DFT results

Formula & Symmetry & Theory & Mismatch between the filled Ni d states and palladium's [eV] \\
\hline
Ni2NbSi2 & I4/mmm & DFT-r2SCAN & 0.23 \\
beta1-ZnNi & P4/mmm & DFT-r2SCAN & 0.89 \\